Computed values

| formula | method | remark | E_seg relative to the most stable bulk Ir site (negative = bound) [eV] |
|---|---|---|---|
| Sb diffusion along the Σ11 (113)[1-10] symmetric tilt grain boundary in fcc Ir | RPBE | the same calculation in r2SCAN missed its lab check | -0.60 |